DFT results

| Compound | Space group | Case | Theory | Result |
|---|---|---|---|---|
| tetragonal TaPdNi$_{2}$Ge$_{2}$ | P4mm | - | r²SCAN | wavenumber of the lowest-lying optical phonon at the Brillouin zone centre (negative if imaginary) 84.93 cm⁻¹ |
| Li2Zn | Cmcm | - | r²SCAN | wavenumber of the lowest-lying optical phonon at the Brillouin zone centre (negative if imaginary) 25.58 cm⁻¹ |
| TiNbVBi | I4/mmm | +0.5% biaxial strain in the (100) plane | r²SCAN | wavenumber of the lowest-lying optical phonon at the Brillouin zone centre (negative if imaginary) 73.23 cm⁻¹ |
| rhombohedral AuAgCl$_{6}$ | R$\bar{3}$ | - | GGA-PBEsol | wavenumber of the lowest-lying optical phonon at the Brillouin zone centre (negative if imaginary) 57.67 cm⁻¹ |
| MgHf2B6 | P6/mmm | - | GGA-PBEsol | wavenumber of the lowest-lying optical phonon at the Brillouin zone centre (negative if imaginary) 174.2 cm⁻¹; phonon-limited basal-plane resistivity at room temperature 7.719 micro-ohm cm; e-ph resistivity at room temperature (I ∥ c) 10.03 micro-ohm cm; electron-phonon coupling strength λ 0.240; electron mean free path λ (300 K) 20.66 nm |
| WMoN2 | Amm2 | - | GGA-PBEsol | wavenumber of the lowest-lying optical phonon at the Brillouin zone centre (negative if imaginary) 106.3 cm⁻¹ |
| Y2ZnIn | Fm-3m | +0.5% biaxial strain in the (110) plane | GGA-PBEsol | wavenumber of the lowest-lying optical phonon at the Brillouin zone centre (negative if imaginary) 105.0 cm⁻¹ |
| CaZrGeO5 | C2/c | +1.6% biaxial strain in the (001) plane, other dimensions held | GGA-PBEsol | wavenumber of the lowest-lying optical phonon at the Brillouin zone centre (negative if imaginary) -31.70 cm⁻¹; mean electronic dielectric constant ε$_{∞}$ 3.927; orientationally averaged refractive index in the long-wavelength limit 1.982 |
| tetragonal NbNi$_{2}$Si$_{2}$ | I4/mmm | - | N12 | wavenumber of the lowest-lying optical phonon at the Brillouin zone centre (negative if imaginary) 167.9 cm⁻¹ |
| orthorhombic ZrSi$_{2}$C$_{3}$ | Imm2 | +3% uniaxial strain along [010] | HSE06 | wavenumber of the lowest-lying optical phonon at the Brillouin zone centre (negative if imaginary) 181.2 cm⁻¹ |
| Ga7PBi6 | I-4m2 | - | MACE-MPA-0 (machine-learned potential) | wavenumber of the lowest-lying optical phonon at the Brillouin zone centre (negative if imaginary) 26.03 cm⁻¹ |
| rhombohedral PtNi | R$\bar{3}$m | - | HSE06 | wavenumber of the lowest-lying optical phonon at the Brillouin zone centre (negative if imaginary) 134.6 cm⁻¹ |
| trigonal ZrVMo | P3m1 | on the lattice of ZrNbMo | HSE06 | wavenumber of the lowest-lying optical phonon at the Brillouin zone centre (negative if imaginary) 153.1 cm⁻¹ |
| orthorhombic Y$_{2}$AuAg | Amm2 | - | GGA-PBEsol | wavenumber of the lowest-lying optical phonon at the Brillouin zone centre (negative if imaginary) 80.12 cm⁻¹ |
| hexagonal Hf$_{2}$GaC | P6$_{3}$/mmc | - | PET-OMAD-S (machine-learned potential) | wavenumber of the lowest-lying optical phonon at the Brillouin zone centre (negative if imaginary) 49.72 cm⁻¹ |
| monoclinic CsMgInBr$_{2}$Cl$_{4}$ | C2 | - | GGA-PBEsol | wavenumber of the lowest-lying optical phonon at the Brillouin zone centre (negative if imaginary) 35.98 cm⁻¹; mean electronic dielectric constant ε$_{∞}$ 2.855; orientationally averaged refractive index in the long-wavelength limit 1.690 |